DFT results

At the r²SCAN level, chalcopyrite cadmium silicon diarsenide (elements: metals) shows an energy of the cheapest swap of two unlike atoms of 1.82 eV.
At the the study of a defect (r²SCAN, against HSE06's band edges) level, Be vacancy in BeSiAsP (Cc) shows a defect's formation energy in mid-gap, under the growth that favours it of 2.19 eV.
At the r²SCAN level, Ba4OF6 (No. 137) shows a depth of the self-trapped hole's level of 2.26 eV and a hole self-trapping energy of 1.086 eV.
At the DD-r²SCANH with spin-orbit coupling level, HfSi2O6 (No. 15) shows an excess of the least direct gap over the band gap by DD-r2SCANH of 0.10 eV.
At the r²SCAN+rVV10 level, NiSnS (Pca21) shows a mean surface energy of the equilibrium shape of 1.083 J/m², a share of the equilibrium shape on its main form of face of 29 %, a flatness of the equilibrium shape of 1.23, an elongation of the equilibrium shape of 1, a sphericity of the equilibrium shape of 0.93 and a formation energy of a 5 nm particle of -0.310 eV per atom.
At the DD-r²SCANH with spin-orbit coupling level, barium zinc oxide (No. 152) shows a computed band gap of 4.99 eV.
According to r²SCAN, CaNiGa2 (No. 63) has a formation energy of -0.53 eV per atom.
According to rev-vdW-DF2, Cs2AuZn (No. 160) has a net magnetic moment of 0.00 μB per atom.
At the r²SCAN level, Sc2ZnAl3Ge4 (No. 6) shows a formation energy of -0.40 eV per atom.
According to r²SCAN, a Ti4GaSi7(118) slab (No. 119) has a surface energy of 1.74 J/m².
At the band alignment in G0W0 (on r²SCAN's bands) level, an ordered MgTe0.75Se0.25(100) slab (No. 115) shows an ionisation energy by G0W0 of 7.27 eV and an electron affinity by G0W0 of 3.32 eV.
At the GGA-PBEsol level, CaPtGe (No. 62) shows a computed band gap of 0.00 eV.
According to r²SCAN, ZrTaN (No. 129) has a volume of 14.2 Å³ per atom.
According to r²SCAN+rVV10, TiS5 (No. 63) has a computed band gap of 0.00 eV.
According to r²SCAN, Zr5N6 (No. 12) has a surface energy of the lowest termination of the easiest face of 1.30 J/m² and a work function of the lowest termination of the easiest face of 2.60 eV.
According to r²SCAN, C11b tungsten silicide has a density of 9.90 g/cm³, a cohesive energy of 6.08 eV/atom and a states at Fermi level of 0.064 per eV per atom. Experimentally, it has a density of 9870 kg/m³ (C11b).